Co (P6$_{3}$/mmc, #194), (2-1-10) facet, unreconstructed stepped surface, (10-10) terraces with closely spaced top two planes, PBEsol minimum-energy edge termination with 7-fold coordinated Co as its least coordinated atom by PBEsol (remark: not checked against measurements) → E$_{vac}$ − E$_{F}$ 4.50 eV [measured: Co (phase not stated): work function = 5 eV (clean surface in vacuum)]